compound & symmetry & system & theory & remark & result \\
\hline
GeSi$_5$N$_8$ & Pm & neutral N vacancy defect (site 1 of 8), 28-atom simulation cell & PBE & doubtful & total spin moment per cell 1 μ_B \\
MnS & Cmc2$_1$ & Se dopant on a S site, 1 out of 16 & optB88-vdW & - & total spin moment per cell 0.000 μ_B; largest local spin magnetic moment μ$_{spin}$ 4.089 μ_B \\
cubic BAs & F-43m & Sn substituting for As, 1 in 27 & PBEsol & doubtful & total spin moment per cell 0.266 μ_B; largest local spin magnetic moment μ$_{spin}$ 0.017 μ_B \\
In3AlN4 & R3m & neutral In vacancy (site 1 of 3), 32-atom cell & PBE & doubtful: the moment doesn't fit the electron count, so bands are partly filled on this k-mesh & total spin moment per cell 1.269 μ_B; largest local spin magnetic moment μ$_{spin}$ 0.534 μ_B \\
Al2PAs & R3m & Ge substituting for Al (next to 1 As and 3 P), under -1.2% of biaxial strain in the (0001) plane ({111} on the underlying cubic axes), 1 in 14 & PBEsol & doubtful & total spin moment per cell 0.393 μ_B; largest local spin magnetic moment μ$_{spin}$ 0.050 μ_B \\
Mo2SeTe3 & P-6m2 & Cl substituting for Se, 1 in 6 & HSE06 & - & total spin moment per cell 1 μ_B; largest local spin magnetic moment μ$_{spin}$ 0.253 μ_B \\
Li3Cl2Br & P3m1 & Se substituting for Br (site 1 of 2), 25% Se & r2SCAN & doubtful: the moment doesn't fit the electron count, so bands are partly filled on this k-mesh & total spin moment per cell 0.889 μ_B; largest local spin magnetic moment μ$_{spin}$ 0.536 μ_B \\
Ge3N4 & P31c & neutral Ge vacancy (site 2 of 2), 28-atom cell & PBE+D3(BJ) & - & total spin moment per cell 4.001 μ_B; largest local spin magnetic moment μ$_{spin}$ 0.646 μ_B \\
WMoS4 & R3m & neutral W vacancy, 24-atom cell & PBE+D3(BJ) & doubtful: the moment doesn't fit the electron count, so bands are partly filled on this k-mesh & total spin moment per cell 0.962 μ_B; largest local spin magnetic moment μ$_{spin}$ 0.123 μ_B \\
RbLiSe & P4/nmm & Pt dopant on a Li site, 1 out of 8 & PBE & - & total spin moment per cell 1 μ_B; largest local spin magnetic moment μ$_{spin}$ 0.484 μ_B \\
MgZnO$_2$ & Pmc2$_1$ & Ag dopant on a Mg site, 1 out of 8 & vdW-DF-C09 & - & total spin moment per cell 1 μ_B; largest local spin magnetic moment μ$_{spin}$ 0.319 μ_B \\
defect chalcopyrite ZnGa2S4 & I-4 & N substituting for S, 1 in 20 & LDA & - & total spin moment per cell 1 μ_B; largest local spin magnetic moment μ$_{spin}$ 0.700 μ_B \\